An O atom (bonded to 2 In and 2 Zn at 1.99 to 2.26 Å) in amorphous InGaZnO4 of low density (5.24 g/cm³) (defect-free, quenched sample 1) was studied in LAK on r²SCAN geometries (remark: such values missed their lab check; a learned potential made the glass), where its quadrupole coupling C_Q of ¹⁷O equals -1.46 MHz.